Simulation summary

crystal  system  theory  Si–Br(leaving group) distance [Å]  modulus of the imaginary frequency ωi [cm-1]  bond-forming Si–O distance [Å]  attack angle relative to the bond to the leaving group [°]
first transition state in the aqueous cleavage of the Si-Br bond of Si(SiH3)3-Br (a cluster model of silicon after a halogen's etch) by water  1 further explicit water, in pure water, associative path; at this point: Si-O forms  B3LYP-D4/C-PCM  2.429  68  2.440  177
first transition state in the aqueous cleavage of the Si-Br bond of Si(SiH3)3-Br (a cluster model of silicon after a halogen's etch) by acid hydrolysis with H3O⁺  6 further explicit waters, etchant at 1 mol/L, associative path; at this point: Si-O forms and 2 H transfers  B3LYP-D4/C-PCM  2.335  454  2.958  177